First-principles data

Cu (111), bare, reaction [C5H4N]* + Hf(NEtMe)4 → NEtMe* + [C5H4N]Hf(NEtMe)3* (Hf(NEtMe)4 = tetrakis(ethylmethylamido)hafnium) at a full inhibitor layer of pyridine (bound by pyridine → C5H4N* + ½ H2; 4.7 per nm²), less one molecule per cell,, in-plane cell area 1.48 nm², pressure of the gas 10 Pa | transition-state theory on optB88-vdW//r2SCAN+rVV10 (remark: not checked against measurements; a surface atom is drawn up, over an unknown barrier; from a constrained structure, not a true saddle; with estimated vibrations) | log10 of the rate constant of the reaction from the adsorbed state in s⁻¹ (250 °C) -13.0
a-SiO2 slab with 4.1 surface OH per nm², reaction [C2H3O2]* + Mo(NtBu)2(NMe2)2 → NMe2* + [C2H3O2]Mo(NtBu)2(NMe2) (Mo(NtBu)2(NMe2)2 = bis(tert-butylimido)bis(dimethylamido)molybdenum) at a full inhibitor layer of acetic acid (bound by AcOH + OH* → C2H3O2* + H2O; 3.4 per nm²), in-plane cell area 1.45 nm², pressure of the gas 10 Pa | transition-state theory on HSE06-D3(BJ)//r2SCAN+rVV10 (remark: not checked against measurements; from a constrained structure, not a true saddle; one patch of a glass that a learned potential made; the slab has a lower form; with estimated vibrations) | log10 of the rate constant of the reaction from the adsorbed state in s⁻¹ (250 °C) -2.4
amorphous Si3N4 film surface with NH2 and NH site densities of 4.3 and 4.3 nm⁻², respectively, reaction N-H* + MoCl5 → N-MoCl4* + HCl at a full inhibitor layer of acetylacetone (enol) (bound by Hacac + NH2* → C5H7O2* + NH3; 3.4 per nm²), in-plane cell area 1.16 nm², pressure of the gas 10 Pa | transition-state theory on rev-vdW-DF2//r2SCAN+rVV10 (remark: not checked against measurements; from a constrained structure, not a true saddle; its edge-sharing tetrahedra may be unusually reactive; one patch of a glass that a learned potential made; the slab has a lower form; with estimated vibrations) | log10 of the rate constant of the reaction from the adsorbed state in s⁻¹ (400 °C) -33.9
(110) face of silicon in which every outermost atom carries one hydrogen atom, reaction Si-H* + SiHCl3 → Si-SiHCl2* + HCl, in-plane cell area 1.25 nm², pressure of the gas 10 Pa | transition-state theory on HSE06-D3(BJ)//r2SCAN+rVV10 (remark: r2SCAN+rVV10 missed its lab check on sticking probabilities; with estimated vibrations) | log10 of the rate constant of the reaction from the adsorbed state in s⁻¹ (250 °C) -11.6